{"compound": "Ta/Ti(0001) (single adatom)", "method": "GGA-PBEsol", "remark": "the same calculation in r2SCAN+rVV10 missed its lab check on metal adatoms; the program warned about an electronic state", "adsorption energy relative to the free atom (negative = bound) [eV]": -6.865}
{"compound": "amorphous InGaZnO4", "system": "Ga atom (neighbours O at 1.85, 1.85 and 1.87 Å; H at 1.61 Å; nearest metal Zn at 2.93 Å; 1.61 Å from the defect) at an O vacancy holding one H (charge -1; as H on metal; the missing O was bonded to 1 Ga and 2 Zn; nearest metals Ga at 1.7 Å, Zn at 1.9 Å, Zn at 2.1 Å, Ga at 3.2 Å and Ga at 3.6 Å)", "method": "LAK on r2SCAN geometries", "remark": "such values missed their lab check; a learned potential made the glass; it may ionize in a larger cell; metals trap two of the electrons, and in HSE06 such forms are almost never as stable as charge +1", "C_Q(⁷¹Ga) [MHz]": -8.5, "electric field gradient asymmetry parameter": 0.57}
{"compound": "silylated SiO2 (α-cristobalite, (101) face) with 2.4 –OSi(CH₃)₃ and 2.4 residual OH per nm²", "system": "O atom (in CH2O2; bonded to H and C; donating an H bond to O) of reacted HCOOH (turned into C2H5O2 (with CH3 from the slab, on Si)), coverage 0.61 per nm²", "method": "r2SCAN on r2SCAN+rVV10 geometries", "remark": "one of several forms of this termination; other products may be lower", "ground-state QTAIM charge of O [e]": -1.19, "net Bader charge of the core-ionized oxygen atom, core-hole charge included [e]": -0.72, "adsorbate's uptake of Bader electrons in response to core ionisation (overstates the charge transfer)": 0.31}
{"compound": "amorphous In-Ga-Zn oxide (In:Ga:Zn = 1:1:4)", "system": "O atom (bonded to 1 In, 1 Ga and 1 Zn; 3.45 Å from the defect) at an O vacancy (charge +2; the missing O was bonded to 1 In and 3 Zn; nearest metals Zn at 2.0 Å, Zn at 2.3 Å, In at 2.4 Å, Zn at 2.6 Å and Zn at 3.3 Å)", "method": "r²SCAN", "remark": "such values missed their lab check; a learned potential made the glass", "C_Q(¹⁷O) [MHz]": 4.81, "electric field gradient asymmetry parameter": 0.31}